Simulation summary

tetragonal B1 Ni1 Ru2 Zr1 [P4/mmm] by DFT-r2SCAN -> mean Bader charge on zirconium atoms 1.75 e, mean Bader charge on nickel atoms -0.24 e, mean Bader charge on ruthenium atoms -0.59 e, mean Bader charge on boron atoms -0.32 e